First-principles data

[DFT (r2SCAN)] InGaZnO4 with an amorphous structure, H atom (neighbours Zn at 1.66 Å (which has 3 O), In at 1.95 Å (4 O); nearest O at 2.75 and 2.78 Å) at an O vacancy holding two H (charge 0; as two H on metals; the missing O was bonded to 3 In and 1 Zn; nearest metals In at 2.1 Å, In at 2.3 Å, Zn at 2.3 Å, In at 2.4 Å and Zn at 2.9 Å) (remark: such values missed their lab check, which had only other elements; a learned potential made the glass; includes a lasting rearrangement of the glass): quadrupole coupling C_Q of ²H = 0.048 MHz, field-gradient asymmetry η = 0.65